r2SCAN+rVV10 gives perovskite TmCoO3 a theoretical density of 9.30 g/cm3 and an energy relative to competing phases of -27 meV/atom.
r2SCAN+rVV10 gives MgCdZn$_2$Te$_4$ (space group I$\bar{4}$, #82) a calculated lowest direct bandgap of 1.91 eV.
r2SCAN gives Ti$_2$GaC MAX phase a formation enthalpy of -0.85 eV per atom.
r2SCAN+D4 gives Y$_3$C (space group C2/m, #12) a weighted surface energy γ̄ (Wulff shape) of 1.04 J m-2, a percentage area of the main crystallographic form in the equilibrium habit of 25 %, a flatness of the equilibrium crystal shape of 1.17, an elongation of the Wulff shape of 1.02, a sphericity Ψ of the equilibrium particle shape of 0.94 and an energy of formation for a particle 5 nanometres in size of -0.049 eV per atom.
r2SCAN predicts that a (001) slab of K2NiF4-type Ca$_2$SiO$_4$ has an E$_{vac}$ − E$_{VBM}$ of 4.07 eV.
r2SCAN predicts that Sc$_4$SiS$_3$ (space group I4/mmm, #139) has a V/N of 18.4 Å³/atom.
r2SCAN+rVV10 predicts that the (-111) surface of Ag8Hg3Sn4NbSe16 (space group P1) (remark: perhaps lowered by a distortion) has a surface energy per unit area of 0.27 J m-2.
r2SCAN gives a (001) slab of Pd$_5$PbSi (space group P4/mmm, #123) a H adsorption energy (r2SCAN) of -0.47 eV, an O adsorption energy (r2SCAN) of 0.87 eV and a r2SCAN adsorption energy of H relative to that of O of -1.33 eV.
r2SCAN+rVV10 gives Rb$_2$Sn$_2$(NH$_3$) (space group P2$_1$/c, #14) a bulk modulus B of 15 GPa.
r2SCAN predicts that Mg$_3$ZnS$_4$ (space group Pm$\bar{3}$m, #221) has a shear elastic modulus of 56 GPa and an E of 138 GPa.
HSE06 predicts that BiSb$_2$Te$_3$ (space group P$\bar{3}$m1, #164) has a formation enthalpy of -0.15 eV per atom.
r2SCAN+rVV10 predicts that Ru$_5$Rh$_7$ (space group Amm2, #38) has a formation enthalpy of 0.02 eV per atom.
r2SCAN gives Ti$_{15}$TaS$_{32}$ (space group R$\bar{3}$m, #166) a bulk modulus B of 54 GPa.
r2SCAN gives a (110) slab of CsSrH$_3$ (space group Pm$\bar{3}$m, #221) a surface energy per unit area of 0.43 J m-2.
the study of a defect (r2SCAN, against HSE06's band edges) predicts that the Ag interstitial in β-YF$_3$ has a defect formation enthalpy at mid-gap E$_F$ under the growth conditions most favourable to the defect of 4.48 eV and an interstitial formation energy at mid-gap (elemental reference) of 4.48 eV.
r2SCAN+rVV10 gives Br2HNd (space group P63/mmc, #194) a bulk modulus B of 28 GPa.
r2SCAN predicts that a (001) slab of ScZr$_4$N$_5$ (space group I4/m, #87) (remark: on (001), O next to Zr, H to N) has a r2SCAN final-state (FS) energy of H$_2$O split into neighbouring adsorbates of -0.93 eV.
r2SCAN+rVV10 predicts that the (0001) surface of Pt3Se4 (space group R-3m) has a surface energy per unit area of 0.29 J m-2.
HSE06 predicts that GaTaO$_3$ (space group C2/m, #12) has a calculated lowest direct bandgap of 3.21 eV, a bandgap calculated with spin–orbit coupling (SOC) of 3.05 eV, a theoretical density of 5.61 g/cm3 and an energy relative to competing phases of 147 meV/atom.
HSE06 predicts that Ag$_{24}$AuP$_7$Te$_{32}$ (space group P1, #1) has a calculated energy gap of 0.26 eV.
r2SCAN+U+rVV10 gives CaMn$_5$I$_{12}$ (space group C2/m, #12) a shear elastic modulus of 10 GPa and an E of 25 GPa.
r2SCAN+rVV10 gives a neutral Zn monovacancy in Ag$_2$ZnSnSeS$_3$ (space group Cm, #8) (Zn-rich) a ΔE$_f$ of 2.80 eV.
r2SCAN predicts that the B interstitial in Mg$_3$Si$_2$ (space group P4/mbm, #127) has a B–host binding energy for a single guest atom of -1.29 eV, a ΔV on adding one B atom of 8.9 Å^3 and a difference in total cell magnetic moment (with minus without one interstitial B atom) of 0.00 μB.
r2SCAN predicts that the (0001) surface of Li3Pd3Tl2 (space group R3m) has an O adsorption energy (r2SCAN) of -0.44 eV, a r2SCAN-calculated adsorption energy E$_{ads}$ for CO of -1.37 eV and a difference in adsorption energy (O minus CO) at the r2SCAN level of 0.926 eV.